BaScAs (space group P4/nmm), (101) surface, 4.0 Å film / optB88-vdW / D(E) averaged from about 0.2 eV below to about 0.2 eV above E_F: 1.612 states/eV per atom
SnVTi2(110) slab (space group P4/mmm), 4.7 Å film / HSE03 / D(E) averaged from about 0.2 eV below to about 0.2 eV above E_F: 0.446 states/eV per atom / spin polarization near E_F: 1.34 % / max. atomic spin moment m_s: 2.271 μ_B
ordered Hf0.6Zr0.4C(110) slab (space group I4/mmm), 4.6 Å film / HSE06 / D(E) averaged from about 0.2 eV below to about 0.2 eV above E_F: 0.052 states/eV per atom
Ga2VZr6 (space group P-62m) / PBEsol / D(E) averaged from about 0.2 eV below to about 0.2 eV above E_F: 1.018 states/eV per atom / Voigt–Reuss–Hill shear modulus: 38.91 GPa / Hill Young's modulus E_H: 104.5 GPa / second-order elastic constant C11: 174.2 GPa / second-order elastic constant C12: 72.51 GPa / second-order elastic constant C13: 98.37 GPa